Simulation summary

| formula | symmetry | case | theory | E_vac − E_VBM [eV] |
|---|---|---|---|---|
| Sn4CaTe5 | No. 139 | (112) surface plane, top layer a half-occupied layer of CaTe, then SnTe, from the bulk band edges | r2SCAN+rVV10 | 3.9 |